Calculated properties

At the r2SCAN level, Hf2TaRu5B2 (#127) shows a shear modulus of 147 GPa and an E-modulus of 374 GPa.
According to r2SCAN, the (52-70) surface of TcFe12 (R-3) has a work function φ of 4.8 eV.
According to r2SCAN, a (100)-oriented surface of LiCoN (#51) has a work function φ of 4.4 eV.
At the r2SCAN level, ZnGeAsP (#24) shows an average volume per atom of 21 Å^3/atom.
According to DD-r²SCANH with spin-orbit coupling, GaAl3P4 (#215) has an E_g^dir − E_g (DD-r2SCANH) of 0.00 eV.
At the r2SCAN level, Zn at infinite dilution in Cr3Si4 (#139) shows an enthalpy of solution of Zn of 0.83 eV, a ΔH_sol(Zn) at saturation of 0.92 eV and a Zn solute misfit volume ΔV of 1.8 Å^3.
At the HSE06 level, W3MoSe8 (#187) shows a theoretical electronic band gap of 1.4 eV.
According to r²SCAN+rVV10, CuCd2AlTe4 (#31) has an average volume per atom of 31 Å^3/atom.
According to r2SCAN, a (110)-oriented surface of YNi4Si (#65) (remark: on the Ni side of (110), next to Ni) has a r2SCAN H2* dissociation barrier of 0.05 eV, a r2SCAN final-state (FS) energy of H2 split into neighbouring adsorbates of -0.70 eV and an E_TS for H2 dissociation in r2SCAN of -0.24 eV.
At the r2SCAN level, the (001) surface of Sr2Pt5Cu5 (Pmmm) (slab: large) shows an oxygen adsorption energy calculated with the r²SCAN functional of -0.21 eV, a CO adsorption energy using the regularized-restored SCAN (r²SCAN) functional of -1.53 eV and a difference in adsorption energy (O minus CO) at the r2SCAN level of 1.318 eV.
At the r2SCAN level, a (111)-oriented surface of ScNi (#221) (NM calculation) shows a specific surface energy of 1.7 J/m2.
At the G0W0 with spin-orbit coupling level, BiOS (I4/mmm) shows a theoretical electronic band gap of 1.0 eV.
According to r2SCAN, cubic barium stannate has a Fröhlich polaron coupling constant α_e of conduction-band electrons of 1.21, a large electron polaron binding energy of 71.7 meV, a large-polaron mass m_pol (electrons) of 0.243 m₀, a dimensionless Fröhlich parameter α (holes) of 3.55, a Fröhlich polaron binding energy for holes of 217.4 meV and a hole large-polaron effective mass of 4.229 m₀.
At the r²SCAN+rVV10 level, the (110) surface of Pb2Te3 (C2/c) (remark: perhaps lowered by a distortion) shows a specific surface energy of 0.4 J/m2.
According to r2SCAN, Y2Co3Ge5 (Ibam) has a formation enthalpy of -0.5 eV per atom.
According to G0W0 with spin-orbit coupling, zinc-blende GeSi has a theoretical electronic band gap of 1.2 eV. In experiments on Si0.5Ge0.5 (alloy, amorphous), the optical gap is 1.43 eV (film, hydrogenated a-Si,Ge:H, about 50 at.% Ge, magnetron sputtered, Tauc plot).
According to G₀W₀@r²SCAN, with spin-orbit coupling where it matters, averaged at 300 K, over all directions, InGa3O6 (#8) (start: r²SCAN, carriers: both) has a ⟨m_e*⟩ (G₀W₀) of 0.26 m₀ and an average hole effective mass (G0W0) of 1.85 m₀.
At the r2SCAN level, WRh2Zn (P4/mmm) shows a magnetic moment of 0.0 μB/atom.
At the r²SCAN, quasi-harmonic to first order level, BaGe4O9 (barium tetragermanate) (#150) shows a mean linear thermal expansion coefficient at 300 K from r2SCAN of 5.2 ppm/°C, a mean linear CTE (300–1000 K, r2SCAN) of 6.4 ppm/°C, a thermodynamic Gruneisen parameter γ_th at T = 300 K from the r2SCAN meta-GGA of 0.67 and an α_V B_T (300 K, r²SCAN) of 1.50 MPa/K.
At the HSE06 with spin-orbit coupling level, Sc3InS6 (#43) shows a theoretical electronic band gap of 2.3 eV.
According to r²SCAN+rVV10, AlSe (R3m) has a theoretical density of 3.52 g/cm³, an E_hull (compound itself excluded from the hull) of 11 meV per atom and an E_coh of 4.04 eV per atom.
According to r²SCAN+rVV10, CaCdSe2 (#115) has a hole effective mass in the lightest direction of 2.54 m₀, a hole effective mass in the heaviest direction of 5.40 m₀, a depth of the highest opposite-spin valence state below the valence band maximum of 0.00 eV and a vertical energy spacing from the valence band edge to the next band below of 0.00 eV.
According to r2SCAN, a helium interstitial defect in Rh2SnGe (#4) has a binding energy for single-He insertion of -3.44 eV and a relaxation volume Ω_rel of an interstitial helium atom of 15.1 Å^3.
According to r2SCAN, a (010)-oriented surface of Ag2HgSnSe3S (#8) (remark: on (010), next to Ag, Hg and Se) has a r2SCAN final-state (FS) energy of H2 split into neighbouring adsorbates of 0.34 eV.
According to r²SCAN+rVV10, the (081) surface of YOsB4 (Pbam) has a specific surface energy of 2.9 J/m2.
According to HSEsol, Cs12Pb11ZnBr24Cl12 (#1) has an average volume per atom of 36 Å^3/atom.
According to r2SCAN, a (101)-oriented surface of MgIrGe (#62) has a work function φ of 3.9 eV.
According to an optimally tuned hybrid with spin-orbit coupling, InAlO3 (P63/mmc) has a theoretical electronic band gap of 5.3 eV.
According to r²SCANh, YAg4Ga3(SO4)8 (#12) has an average volume per atom of 13 Å^3/atom.
According to r²SCAN0, Mg3BN3 (P63/mmc) has a magnetic moment of 0.0 μB/atom.
According to the study of a molecule's splitting in DFT (r²SCAN, on a path from the gas that only a learned potential relaxed), a (11-22)-oriented surface of Zr5Sn3O (#193) (remark: on (11−22)) has a H2 dissociation barrier starting from the gas-phase molecule at the r2SCAN level of 0 eV.
At the r²SCAN+rVV10 level, AgBiF4 (P4/mmm) shows a magnetic moment of 0.0 μB/atom.